Calculations on thortveitite-type In2Ge2O7 [C2/m] (+0.5% uniaxial strain along [001]) with PBEsol yield a first-shell In bond distance (max.) of 2.214 Å and a ⟨ε_⊥⟩ of -0.171 %.
With PBE, we obtain for In2GaNAs2 [Imm2] (+2.4% biaxial strain in the (010) plane) a first-shell In bond distance (max.) of 2.207 Å and an ε_⊥ (normal to the (010) plane) of -1.324 %.
Calculations on Ag₂InGaTe₄ [Fmm2] with LDA yield a first-shell In bond distance (max.) of 2.809 Å.
With PBEsol, we obtain for In₂Al₂AsSb₃ [Pmm2] (biaxially strained by +0.8% in the (100) plane) a first-shell In bond distance (max.) of 2.804 Å and an ε_⊥ (normal to the (100) plane) of -0.537 %.
Calculations on In₂Ga₃AlAs₆ [Cm] (biaxially strained by +1% in the (001) plane) with PBEsol yield a first-shell In bond distance (max.) of 2.632 Å and an ε_⊥ (normal to the (001) plane) of -0.805 %.
With r2SCAN, we obtain for Ag₂Cu₃InSn₂ [Pm] (at 3 GPa) a first-shell In bond distance (max.) of 3.078 Å and a ΔV/V_0 of -3.151 %.
With PBE, we obtain for In₄PAs₂Sb [Amm2] (+0.8% uniaxial strain parallel to [010]) a first-shell In bond distance (max.) of 2.820 Å and a ⟨ε_⊥⟩ of -0.218 %.
With PBE, we obtain for CdHgIn₂Al₂O₈ [Pm] (biaxially strained by -0.8% in the (001) plane) a first-shell In bond distance (max.) of 2.241 Å and an ε_⊥ (normal to the (001) plane) of 0.673 %.